First-principles data

At the r²SCAN level, the (11-20) surface of Ta4SnC2As (P-6m2) (8.1 Å film) shows a surface energy per unit area of 2.26 J/m2.